Simulation summary

r2SCAN ΔSCF on r2SCAN+rVV10 geometries gives a surface Si atom (bonded to 3 Si, and to I of the adsorbate; 0.4 Å below the adsorbate-free surface's top heavy atom; one of 3 alike) beside intact adsorbed TiI4 on Si(100)-p(2×2) (clean, buckled dimers) (coverage 0.85 per nm²) (remark: its lab check passed, but had no case like this; at best metastable, as a reacted form is lower; less sure, as electrons probably drifted into a level that the hole pulls down) a Si 2p3/2 binding energy (referenced to the vacuum level of the adsorbate-free surface, calibrated to one measured line) of 104.92 eV, a Si 2p3/2 CLS relative to the substrate component of 0.68 eV and a core-hole screening contribution to the Si 2p3/2 BE shift relative to the substrate signal of -0.07 eV.